Formula & Space group & Case & Theory & Remark & Highest phonon wavenumber at q = 0 (without LO–TO splitting) [cm⁻¹] \\
\hline
Zr$_{2}$HfGeO$_{8}$ & #35 & - & r²SCAN & without LO-TO splitting & 799 \\
Sb$_{4}$BNAs$_{4}$ & #82 & - & MACE-MPA-0 (machine-learned potential) & without LO-TO splitting & 459 \\
Sr2Cu2InSi & P4mm & - & HSE & without LO-TO splitting & 255 \\
InPd & #191 & - & PET-OMat-S (machine-learned potential) & without LO-TO splitting & 214 \\
Sc$_{2}$BiLaO$_{6}$ & #146 & in the LaBiAl$_{2}$O$_{6}$ lattice & GGA-PBEsol & without LO-TO splitting & 886 \\
Na2HfBr6 & C2/m & - & r²SCAN & without LO-TO splitting & 200 \\
HgHBr & #1 & - & r2SCAN+D3(BJ) & doubtful; without LO-TO splitting & 4375 \\
La$_{4}$Sb$_{2}$S$_{3}$ & #164 & - & r2SCAN+D3(BJ) & without LO-TO splitting & 229 \\
orthorhombic B19 nickel titanium & - & - & r²SCAN & without LO-TO splitting & 271 \\
Cu$_{2}$Au$_{3}$V & #123 & - & GGA-PBEsol & not the ground state; doubtful; without LO-TO splitting & 243 \\
Zn$_{2}$CdMgS$_{4}$ & #38 & - & r²SCAN & without LO-TO splitting & 348 \\
AlNi$_{3}$Ti$_{2}$ & #123 & in the Ti$_{2}$Ru$_{3}$Al lattice & r²SCAN & without LO-TO splitting & 283 \\
GaAl$_{3}$In$_{4}$O$_{12}$ & #2 & - & HSE & without LO-TO splitting & 710 \\
Al$_{2}$Ga$_{3}$InN$_{6}$ & #115 & - & r²SCAN & without LO-TO splitting & 792 \\
Mg2SSe & R-3m & - & GGA-PBEsol & without LO-TO splitting & 344 \\
LiSrRhF6 & P312 & - & GGA-PBEsol & without LO-TO splitting & 543 \\
AlTiSe & #129 & - & optPBE-vdW & without LO-TO splitting & 403 \\
V$_{2}$NbHfC$_{4}$ & #25 & - & PET-OMAD-S (machine-learned potential) & without LO-TO splitting & 699 \\
Ti$_{5}$Si & #155 & - & PET-OMat-S (machine-learned potential) & without LO-TO splitting & 381 \\
MgNaRbO$_{2}$ & #15 & (001) in-plane biaxial strain of -1.5% & r²SCAN & without LO-TO splitting & 589 \\
Tl$_{2}$Al$_{2}$SSe$_{3}$ & #156 & - & r²SCAN & without LO-TO splitting & 392 \\
Na₂ScAsS₄ & P2/m, #10 & - & HSE & without LO-TO splitting & 332 \\
Zr$_{2}$HfBa$_{3}$O$_{9}$ & #164 & +3.38% shear deformation between [0001] and [11$\bar{2}$0] & GGA-PBEsol & without LO-TO splitting & 793 \\
YInSe2 & R-3m & - & GGA-PBEsol & without LO-TO splitting & 202 \\